DFT results

When Pt6CuSb [P4/mmm, #123] is calculated with r2SCAN, the real part of the relative permittivity at 633 nm is -8.5 and the imaginary dielectric function ε_2(633 nm) is 38.

We ran r2SCAN on Ca2Cu2Sn [C2/c] and found that its real part of the relative permittivity at 633 nm is -7.0 and its imaginary dielectric function ε_2(633 nm) is 19.

We ran r2SCAN on Ta5Nb6Pd [Immm] and found that its real part of the relative permittivity at 633 nm is -8.6 and its imaginary dielectric function ε_2(633 nm) is 24.

We ran r2SCAN on FeB-type zirconium monogermanide and found that its real part of the relative permittivity at 633 nm is 2.0 and its imaginary dielectric function ε_2(633 nm) is 18.